First-principles data

monoclinic ZnAs2(100) on orthorhombic Sb2Se3(101) was studied in r²SCAN+rVV10, where its work of interfacial separation equals 0.39 J m-2, its shortest nearest-neighbor distance across the interface equals 2.51 angstrom and its interfacial dipole shift equals -0.32 eV.
Within r²SCAN+rVV10, CsCl-type TbMg(110) on cubic PtSn2(110) is found to have a work of interfacial separation of 2.27 J m-2, a shortest nearest-neighbor distance across the interface of 2.78 angstrom and a work function difference (TbMg minus PtSn2) of -0.79 eV.